First-principles data

Ba2SnO3 (space group P21/c) by r²SCAN -> E_f -2.41 eV atom⁻¹
Zn3AuInO5 (space group P3m1) by r²SCAN -> compression modulus 147 GPa
NaCu2O3 (space group Cmmm) by r²SCAN+U -> density ρ 4.64 g/cm³, DOS at the Fermi level 0.133 per eV per atom
Cs2SrCdI6(2-1-16) (space group R3) by r²SCAN+rVV10 -> surface energy γ 0.17 J m-2
TiMoC2 (space group P63/mmc) by GGA-PBEsol -> E_f -0.36 eV atom⁻¹
Cr2SiBi (space group P-1) by r²SCAN+rVV10 -> max. atomic moment 3.13 Bohr magnetons, spontaneous magnetization 0.00 T, magnitude of the spin polarisation of the Fermi-level density of states 0.00 %
Y7B3 (space group P21/m) by r²SCAN (remark: the magnetic order is undecided) -> net magnetization 0.24 μB per atom
Ga2SnVO4 (space group P1) by r²SCAN+U+rVV10 -> density ρ 5.81 g/cm³, energy above the lowest-energy combination of other phases 79 meV per atom, DOS at the Fermi level 0.08 per eV per atom
InCr2BS6 (space group C2/m) by r²SCAN+rVV10 -> net magnetization 0.00 μB per atom
Fe5CoSn2 (space group Amm2) by r²SCAN -> net magnetization 1.89 μB per atom
CaPbMgSnTe4 (space group Pmmm) by r²SCAN+rVV10 -> V/N 31.3 Å³ per atom
CsCuHfS3(0 0 1) (space group P21/m) by r²SCAN -> surface energy γ 0.37 J m-2
Na2FeO3 (space group Cc) by r²SCAN+U -> net magnetization 0.00 μB per atom
Zn2V2O7 (space group P-1), wavelength: 589 by HSE -> refractive index n at 589 nm from the HSE06 band structure 2.14, birefringence Δn (λ = 589 nm, HSE06 bands) 0.138
Ti3Nb2Mn5 (space group R-3m) by r²SCAN -> max. atomic moment 1.11 Bohr magnetons, spontaneous magnetization 0.17 T, magnitude of the spin polarisation of the Fermi-level density of states 67 %
TmCuO3 (space group Pnma) by r²SCAN+U -> compression modulus 197 GPa
Ti12Mn12N5 (space group F-43m) by GGA-PBEsol -> E_f -0.80 eV atom⁻¹
LiTi(CN2)2 (space group Pbcn) by r²SCAN -> max. atomic moment 0.67 Bohr magnetons, spontaneous magnetization 0.14 T, magnitude of the spin polarisation of the Fermi-level density of states 100 %, E(lowest non-FM order) − E(FM) 12 meV per magnetic atom
La2Mg2Ni2N5 (space group P-3m1) by the learned potential PET-OMATPES, at its own relaxed structure and not DFT's -> V0 (MLIP-relaxed structure) 16.24 Å³ per atom, E_f (MLIP energies, MLIP-relaxed geometries) -0.658 eV atom⁻¹, energy relative to competing phases from a machine-learning potential at its own optimized geometries 193 meV per atom
Cu3MnInSnO6 (space group C2) by r²SCAN+U -> E_f -1.44 eV atom⁻¹
FeHfZrS5 (space group Pc) by r²SCAN+rVV10 -> V/N 21.6 Å³ per atom
Ti2NiPd (space group Pmm2) by r²SCAN+DMFT at 600 K with a fixed double counting, paramagnetic -> DMFT bandgap Eg in the PM phase 0.0 eV, DMFT quasiparticle mass enhancement m*/mb 1.24, electronic specific heat coefficient γ per formula unit from dynamical mean-field theory 12.0 mJ/(mol K²), largest equal-time local moment along one axis in DMFT 1.63 Bohr magnetons, largest dynamically screened local magnetic moment along a single axis in the paramagnetic phase (DMFT) 0.21 Bohr magnetons
Mn2TiO4 (space group P-3m1) by r²SCAN+U -> E_f -2.47 eV atom⁻¹; vs measured: Mn2TiO4 (phase not stated): formation enthalpy = -1753.1 kJ/mol, or -2.5957 eV/atom (298 K)
Mn2MoF7(1 1 1) (space group Cc) by r²SCAN+U -> surface energy γ 0.49 J m-2
Cu2FeAlO4 (space group R-3m) by r²SCANh -> E_f -1.81 eV atom⁻¹
tetragonal BaC2 by r²SCAN -> density ρ 3.86 g/cm³, energy above the lowest-energy combination of other phases 51 meV per atom, cohesive energy (E_coh) 5.84 eV atom⁻¹; vs measured: density = 3.9 g/cm³ (X-ray density)
CoWO4(CO2) (space group Pc) by r²SCAN+U+rVV10 -> max. atomic moment 2.60 Bohr magnetons, spontaneous magnetization 0.00 T, E(lowest non-FM order) − E(FM) -5 meV per magnetic atom
Cu2VO5 (space group Pnnm) by r²SCAN -> max. atomic moment 0.50 Bohr magnetons, spontaneous magnetization 0.00 T, E(lowest non-FM order) − E(FM) -45 meV per magnetic atom
FeRuSi2 (space group P21), double counting: fixed, bands: pbesol, kelvin: 600 by PBEsol+DMFT at 600 K with a fixed double counting, paramagnetic -> DMFT bandgap Eg in the PM phase 0.0 eV, largest dynamically screened local magnetic moment along a single axis in the paramagnetic phase (DMFT) 0.60 Bohr magnetons, largest equal-time local moment along one axis in DMFT 1.75 Bohr magnetons
SrLaFeTiSiN3 (space group P4/nmm) by r²SCAN -> E_f -1.30 eV atom⁻¹
SrMgPF (space group P63mc) by r²SCAN -> V/N 21.0 Å³ per atom
Zn4MnFe3O8 (space group P1) by r²SCAN+U -> shear modulus G 24 GPa, modulus of elasticity 67 GPa